Computed values

Compound  Space group  System  Theory  Remark  Result
MgS2  Pa-3  -  the study of doping limits (r2SCAN, against HSE06's band edges)  -  p-type dopability limit above the valence band edge -0.39 eV; n-type dopability limit below the conduction-band minimum (CBM) 1.26 eV
(001)-oriented Ge₄Se₇F₂ surface  C2  -  band alignment in G0W0 (on r2SCAN's bands)  -  G0W0 ionization potential of the most stable surface 8.42 eV; depth of the G0W0 quasiparticle conduction band edge below the vacuum level 5.73 eV
lithium zirconium nitride LiZr₂N₃  P-3m1  (0001) facet  DFT-r2SCAN  may be polar  surface energy per unit area 1.9 J/m²
RbLa₂InGeTe₂  P6₃/mmc  -  r2SCAN+rVV10  -  ΔHf -1.2 eV/atom
Ba₈MgMn₂Pd₈Zn  P2/m  -  r2SCAN+rVV10  -  ΔHf -0.5 eV/atom
Zr₂Hg₃ intermetallic  I4/mmm  (001) facet  DFT-PBEsol  -  surface energy per unit area 0.9 J/m²
potassium dysprosium sulfide KDyS₂  R-3m  -  DFT-HSE06  4f levels left out  computed direct band gap 4.03 eV
actinium gallium nitride Ac₄GaN₅  Cmc2₁  -  r2SCAN+rVV10  -  volume 19 A^3/atom
Sc3Mn18Sn19  C2/m  (001) surface, slab: large  RPBE  -  hydrogen adsorption energy calculated with the RPBE functional -0.34 eV; chlorine adsorption energy calculated with the RPBE functional -0.56 eV; DFT-RPBE ΔΔE_ads(H − Cl) 0.22 eV
KBa₃Zn₃Al₂Si₁₈  P23  -  DFT-r2SCAN  -  ΔHf -0.2 eV/atom
LaAg4Sc3S8  P3m1  -  DFT-HSE06  -  computed Eg^SOC 2.57 eV
BaCuSeF  P4/nmm  -  DFT-r2SCAN  -  calculated density 6.07 g/cm³; signed distance to the hull of all other phases (positive above) -26 meV atom⁻¹; cohesive energy 4.59 eV/atom